Q: What does TASK give for rhombohedral YAgSe<sub>2</sub> (#166) (on the lattice of ScAgSe2)?
A: The m<sub>e</sub>* is 0.68 m_e.

Task: estimate the PBEsol+D3 result for orthorhombic K<sub>2</sub>SI<sub>3</sub>Br<sub>3</sub> (#42).
Answer: m<sub>e</sub>* 0.29 m_e

Q: What does mBJ give for monoclinic Li<sub>8</sub>WSe<sub>3</sub>O<sub>16</sub> (#3)?
A: The m<sub>e</sub>* is 2.55 m_e.

Task: estimate the DFT-LDA result for Ga2Al3NP4 (R3m) (remark: doubtful: the gap is so narrow that the bands may be inverted).
Answer: m<sub>e</sub>* 0.14 m_e

Q: What does HSEsol give for trigonal ordered Cd<sub>0.5</sub>Hg<sub>0.5</sub>S<sub>0.5</sub>Se<sub>0.5</sub> (#156)?
A: The m<sub>e</sub>* is 0.07 m_e.

Q: What does TPSS give for orthorhombic KAsHf<sub>2</sub>O<sub>6</sub> (#38) (at 6 GPa)?
A: The m<sub>e</sub>* is 1.15 m_e.

Task: estimate the DFT-LDA result for trigonal SnPt<sub>2</sub>S<sub>3</sub>Se<sub>3</sub> (#156) (-2.4% biaxial strain in the (0001) plane, other dimensions held).
Answer: m<sub>e</sub>* 0.46 m_e

Task: estimate the r2SCAN meta-GGA result for Ba2Mg2PBiO (Cm).
Answer: m<sub>e</sub>* 0.34 m_e